Simulation summary

Within hybrid DFT (HSE06), As incorporated on the Ga sublattice in beta-Ga$_{2}$O$_{3}$ (charge +1, spin 1/2, on the Ga site with 4 O at a mean 1.84 Å, about Cs symmetry, nucleus: Ga with 4 O at 1.83 to 1.86 Å, 5.89 Å from the atom with the most spin) (remark: this charge is never the stable one; the isotropic part lacks core polarization) is found to have an A$_{iso}$(⁶⁹Ga) of 22.4 MHz and a ⁶⁹Ga anisotropic hyperfine parameter b (A∥ = a + 2b) of 1.27 MHz.
The vacancy-Mn pair (Vac$_\text{N}$–Mn$_\text{Ga}$) in wurtzite GaN (charge -1, spin 2, about C1 symmetry, nucleus: Ga with 4 N at 1.92 to 1.96 Å, 5.36 Å from the atom with the most spin) was studied in hybrid DFT (HSE06) (remark: may be spin-contaminated; the isotropic part lacks core polarization), where its A$_{iso}$(⁶⁹Ga) equals -15.3 MHz and its ⁶⁹Ga anisotropic hyperfine parameter b (A∥ = a + 2b) equals -0.48 MHz.
Within r2SCAN on HSE06 geometries, the vacancy-Si pair (Vac$_\text{As}$–Si$_\text{As}$) in cubic GaAs (charge -1, spin 1/2, about C1 symmetry, nucleus: Ga with 3 As at 2.51 to 2.65 Å and 1 Ga at 2.90 Å, 3.57 Å from the atom with the most spin) (remark: this charge is never the stable one; the isotropic part lacks core polarization; in a test radical the isotropic part was over 25% off the all-electron value) is found to have an A$_{iso}$(⁶⁹Ga) of 254 MHz and a ⁶⁹Ga anisotropic hyperfine parameter b (A∥ = a + 2b) of 9.83 MHz.
Antisite Ga on the P sublattice in zinc-blende GaP (charge +1, spin 3/2, about Td symmetry, nucleus: Ga with 4 P at 2.35 to 2.37 Å, 5.97 Å from the atom with the most spin, mean of 12 alike) was studied in DD-PBE0 on HSE06 geometries (remark: the ground state is unsure; the isotropic part lacks core polarization), where its A$_{iso}$(⁶⁹Ga) equals 11.8 MHz and its ⁶⁹Ga anisotropic hyperfine parameter b (A∥ = a + 2b) equals 2.01 MHz.